{"formula": "Ti4CrCo10Ge5", "sg": "R-3m", "xc": "r2SCAN", "states at the Fermi level [per eV per atom]": 0.25}
{"formula": "trigonal PtCuAg", "sg": "P3m1", "xc": "r2SCAN", "states at the Fermi level [per eV per atom]": 0.35}
{"formula": "monoclinic Cu₄(PO₄)₃", "sg": "C2/c", "xc": "r2SCAN", "states at the Fermi level [per eV per atom]": 0.24}
{"formula": "orthorhombic Mn₃CoRu₂As₃", "sg": "Amm2", "xc": "r2SCAN", "states at the Fermi level [per eV per atom]": 0.38}
{"formula": "Mg3Pd2Zn", "sg": "P4/mmm", "xc": "r2SCAN", "states at the Fermi level [per eV per atom]": 0.33}
{"formula": "tetragonal VCuZnAl", "sg": "P4mm", "xc": "r2SCAN", "states at the Fermi level [per eV per atom]": 0.28}
{"formula": "trigonal YZr₃Al₈", "sg": "P3m1", "xc": "r2SCAN", "states at the Fermi level [per eV per atom]": 0.40}
{"formula": "tetragonal Ti₅B₂As", "sg": "I4/mcm", "xc": "r2SCAN", "states at the Fermi level [per eV per atom]": 0.86}
{"formula": "cubic Ca₃Mn₂V₃O₁₂", "sg": "Ia-3d", "xc": "r2SCAN+U", "states at the Fermi level [per eV per atom]": 0.30}
{"formula": "Rh5Sn3", "sg": "Pbam", "xc": "r2SCAN", "states at the Fermi level [per eV per atom]": 0.69}
{"formula": "α-Gd", "xc": "r2SCAN", "states at the Fermi level [per eV per atom]": 0.55}
{"formula": "rhombohedral Y₃MgCu₄", "sg": "R-3m", "xc": "r2SCAN", "states at the Fermi level [per eV per atom]": 0.61}
{"formula": "orthorhombic Sr₂Ag₃Sn₅", "sg": "Ibam", "xc": "r2SCAN", "states at the Fermi level [per eV per atom]": 0.22}
{"formula": "rhombohedral Sr₄N₂Br", "sg": "R-3m", "xc": "r2SCAN+rVV10", "states at the Fermi level [per eV per atom]": 0.13}
{"formula": "monoclinic Ba₃In₄Ge₂", "sg": "C2/m", "xc": "r2SCAN", "states at the Fermi level [per eV per atom]": 0.35}
{"formula": "monoclinic TaRu₂Te₆", "sg": "C2/m", "xc": "r2SCAN+rVV10", "states at the Fermi level [per eV per atom]": 0.59}
{"formula": "CoPt12In3", "sg": "P4/mmm", "xc": "r2SCAN", "states at the Fermi level [per eV per atom]": 0.79}
{"formula": "monoclinic Li₂ZrGeTe₄", "sg": "P2/m", "xc": "r2SCAN+rVV10", "states at the Fermi level [per eV per atom]": 0.019}
{"formula": "La3Mn2N6", "sg": "I4/mmm", "xc": "r2SCAN", "states at the Fermi level [per eV per atom]": 0.35}
{"formula": "LiRuO4", "sg": "Cmcm", "xc": "r2SCAN", "states at the Fermi level [per eV per atom]": 0.64}
{"formula": "tetragonal MgNb₂Ru₅B₂", "sg": "P4/mbm", "xc": "r2SCAN", "states at the Fermi level [per eV per atom]": 0.54}
{"formula": "hexagonal Cs₅PtAs₂", "sg": "P6₃/mmc", "xc": "r2SCAN+rVV10", "states at the Fermi level [per eV per atom]": 0.58}
{"formula": "orthorhombic Ti₃Zn₅", "sg": "Cmmm", "xc": "r2SCAN", "states at the Fermi level [per eV per atom]": 0.55}
{"formula": "ZnSc4Se3", "sg": "Cmmm", "xc": "r2SCAN", "states at the Fermi level [per eV per atom]": 0.33}
{"formula": "tetragonal Ti₃TaCo₂", "sg": "P4/mmm", "xc": "r2SCAN", "states at the Fermi level [per eV per atom]": 0.74}
{"formula": "tetragonal CeAgAs₂", "sg": "P4/nmm", "xc": "r2SCAN", "states at the Fermi level [per eV per atom]": 0.87}
{"formula": "orthorhombic MoMn₅Co₆", "sg": "Immm", "xc": "r2SCAN", "states at the Fermi level [per eV per atom]": 0.51}
{"formula": "tetragonal ZrPd₉In₂", "sg": "P4/mmm", "xc": "r2SCAN", "states at the Fermi level [per eV per atom]": 0.45}
{"formula": "tetragonal Sc₃SiN", "sg": "P4/mbm", "xc": "r2SCAN", "states at the Fermi level [per eV per atom]": 0.60}
{"formula": "trigonal Nb₁₀Ge₆S", "sg": "P-31m", "xc": "r2SCAN", "states at the Fermi level [per eV per atom]": 0.46}
{"formula": "rhombohedral CuMnTeS", "sg": "R3m", "xc": "r2SCAN", "states at the Fermi level [per eV per atom]": 0.49}
{"formula": "V6O7F5", "sg": "C2", "xc": "r2SCAN+U", "states at the Fermi level [per eV per atom]": 0.21}